Computed values

Task: estimate the GGA-PBEsol result for the (100) surface of Pt4Sr2Si3 in I-4m2 (6.2-Å-thick slab).
Answer: calculated band gap 0.00 eV

Task: estimate the HSE result for the (010) surface of Zr5YN6 in C2/m (4.9-Å-thick slab).
Answer: calculated band gap 0.00 eV

Task: estimate the r²SCAN result for the (010) surface of Zn8Ag2Ir in Immm (10.1-Å-thick slab).
Answer: calculated band gap 0.00 eV

Task: estimate the HSE result for the (100) surface of Sn3Au3K in Pmmn (11.6-Å-thick slab).
Answer: calculated band gap 0.00 eV

Task: estimate the HISS+SOC result for the (010) surface of PdTiSi in Pnma (3.7-Å-thick slab).
Answer: calculated band gap 0.00 eV

Q: What does HISS give for the (10-10) surface of Mo3W5 in R32 (6.1-Å-thick slab)?
A: The calculated band gap is 0.00 eV.

Q: What does HISS give for Co2RhRb2S4 in Fmmm?
A: The calculated band gap is 2.30 eV.

Task: estimate the HSE result for the (10-10) surface of AgBa2 in P-3m1 (8.2-Å-thick slab).
Answer: calculated band gap 0.00 eV